Computed values

At the RPBE-D3//r2SCAN+rVV10 level, InMe3 adsorbed on amorphous SiO2 with 4.1 Si-CH3 per nm² (coverage 0.69 per nm², intact) (remark: not checked against measurements; one small patch, and a learned potential made the glass; at best metastable, as a reacted form is lower in r2SCAN+rVV10) shows an E_ads (negative for stable adsorption) of -0.60 eV.
At the ωB97M-V//r2SCAN+rVV10 level, the NO/α-Al2O3(0001) adsorption system, fluorinated surface with 15.3 bridging fluorine atoms/nm² (coverage 0.73 per nm², intact) (remark: not checked against measurements) shows an E_ads (negative for stable adsorption) of -0.12 eV.
At the rev-vdW-DF2 level, H2S on the Ti-ended clean TiN(111) slab (coverage 1.08 per nm², intact) (remark: the same calculation in r2SCAN+rVV10 missed its lab check; at best metastable, as a reacted form is lower in r2SCAN+rVV10) shows an E_ads (negative for stable adsorption) of -1.46 eV.
At the r2SCAN+rVV10 level, Me2AlCl on bare Ru(10-10) (coverage 1.09 per nm², intact) (remark: this method missed its lab check; counts from the monomer, though the vapour can be largely dimers; at best metastable, as a reacted form is lower in r2SCAN+rVV10) shows an E_ads (negative for stable adsorption) of -3.09 eV.
At the r2SCAN+rVV10 level, NH2 adsorbate on a fluorinated m-HfO2(-111) slab, 18.3 F atoms/nm² (coverage 0.76 per nm², intact) (remark: not checked against measurements; the surface is metastable, as it has a lower form; a bond of the surface opens) shows an E_ads (negative for stable adsorption) of -1.18 eV.
At the r2SCAN+rVV10 level, octafluorocyclobutane adsorbed on amorphous Si3N4 with 4.3 NH2 and 4.3 NH per nm² (coverage 0.86 per nm², intact) (remark: not checked against measurements; one small patch, and a learned potential made the glass; the surface is metastable, as it has a lower form) shows an E_ads (negative for stable adsorption) of -0.55 eV.
At the r2SCAN+rVV10 level, SiMe3(NHSiMe3) adsorbed on fluorinated monoclinic ZrO2(-111), with 18.0 F per nm² (coverage 0.75 per nm², intact) (remark: not checked against measurements; the surface is metastable, as it has a lower form; a bond of the surface opens) shows an E_ads (negative for stable adsorption) of -0.85 eV.
According to rev-vdW-DF2, adsorbed MoF6 on Mo(110) with preadsorbed B at 23.2 atoms/nm² (1.12 nm² cell) (remark: this method missed its lab check on clean surfaces) has an adsorption energy (negative values indicate binding) of -0.39 eV.
At the r2SCAN+rVV10//rev-vdW-DF2 level, SiBr2I2 adspecies on the Si termination of C54 TiSi2(111) (remark: the same calculation in rev-vdW-DF2 missed its lab check) shows an adsorption energy (negative values indicate binding) of -0.64 eV and a formation energy (gas-phase reference states: HBr, SiH4, HI, H2) of -3.57 eV.
At the r2SCAN+rVV10 level, RuO4 on clean monoclinic WO3(001) (coverage 0.92 per nm², intact) (remark: not checked against measurements) shows an E_ads (negative for stable adsorption) of -0.86 eV.
At the RPBE-D3//r2SCAN+rVV10 level, Ta(NtBu)(NEt2)3 adsorbed on bare Si(100), with buckled dimers (p(2×2)) (coverage 0.42 per nm², intact) (remark: the same calculation in r2SCAN+rVV10 missed its lab check; at best metastable, as a reacted form is lower in r2SCAN+rVV10) shows an E_ads (negative for stable adsorption) of -2.65 eV.
At the optB88-vdW//rev-vdW-DF2 level, O3 adsorbed on Ir(211) (remark: the same calculation in rev-vdW-DF2 missed its lab check; a stray imaginary mode, so a lower structure may lie near; some starts fell apart, so it may be short-lived) shows an adsorption energy (negative values indicate binding) of -3.63 eV and an energy of formation from H2O(g) and H2(g) of 4.89 eV.
At the rev-vdW-DF2//r2SCAN+rVV10 level, Zr(NMe2)4 adsorbed on a free monolayer of MoS2 (coverage 0.72 per nm², intact) (remark: not checked against measurements) shows an E_ads (negative for stable adsorption) of -0.77 eV.